Cu(100) (clean surface), ordered monolayer of the thiol C12H23F3S (R-SH → RS* + ½ H2, R = 12,12,12-trifluorododecyl), areal density 3.16 nm⁻², 1-molecule supercell | BEEF-vdW on rev-vdW-DF2 geometries (remark: this kind of calculation missed its lab check; without the metal adatoms that real thiolates bind; such changes were mostly too negative) | ΔΦ -0.58 eV
W(110) (clean surface), ordered monolayer of the alkyne C8H6 (R-C≡CH → RCC* + ½ H2, R = phenyl), areal density 4.04 nm⁻², 2-molecule supercell | optB88-vdW on rev-vdW-DF2 geometries (remark: this kind of calculation missed its lab check; such changes were mostly too negative; noisy by about 0.05 eV) | ΔΦ -1.00 eV